NiSi2P3 (Imm2) | r2SCAN, quasi-harmonic to first order | Grüneisen γ (300 K, r²SCAN): 0.73 | α_V B_T (300 K, r²SCAN): 1.44 MPa/K | r2SCAN lattice thermal expansion coefficient (1/a)(da/dT) at 300 K: 5.4 10⁻⁶/K | r2SCAN lattice thermal expansion coefficient (1/b)(db/dT) at 300 K: 3.1 10⁻⁶/K | thermal expansion coefficient along the c axis at 300 K calculated with r2SCAN: 4.2 10⁻⁶/K
ThZn2 (P63/mmc) | r²SCAN | formation energy per atom: -0.32 eV/atom
CsV2SbO8 (P21/c) | r²SCAN | DOS effective mass of electrons m_de: 5.75 m_0 | lightest principal electron mass: 1.34 m_0 | splitting between the lowest and next conduction bands at the conduction band minimum: 0.01 eV | hole density-of-states effective mass: 8.46 m_0 | hole effective mass in the lightest direction: 2.45 m_0 | splitting between the top two valence bands at the VBM: 0.02 eV
Ra2SrBr6 (P-6) | r2SCAN+rVV10 | formation energy per atom: -2.46 eV/atom
TaNbN2I2 (Pmm2) | r2SCAN+rVV10, from the optical spectrum | ω_p,intra: 3.25 eV
ThSe3 (P21/m) | rev-vdW-DF2 | density: 6.74 g/cc | energy relative to competing phases: 39 meV atom⁻¹; vs measured: density 6.77 g/cm³ (ZrSe3 type, X-ray density from lattice parameters, X-ray diffraction)
Hf2Cd (I4/mmm) | r²SCAN | room-temperature resistivity: 40.9 uOhm cm
Ti2GeC MAX phase | r2SCAN, for the best-conducting or the mean polarisation | energy ħω_pl of the lowest plasma resonance (highest-conductivity or mean polarisation): 17.70 eV
Sr2GaGeN (P21/m) | r2SCAN+rVV10 | net magnetic moment μ: 0.00 μB per atom
Hg3Nb2O2F8 (Cm) | an independent-particle absorption spectrum (r2SCAN+rVV10, shifted to HSE06's gap) | birefringence (λ = 589 nm): 3.447 | index of refraction n for 589 nm light: 3.41 | calculated blueshift of the optical absorption onset from the electronic band gap: 0.14 eV
Pb3Ti2O7 (Cmc21) | r2SCAN+rVV10 | volume: 13.6 Å^3/atom
Zr2CI2 (P-3m1) | GGA-PBEsol | electrical resistivity of a square nanowire 8 nm wide at 300 K: 61.7 uOhm cm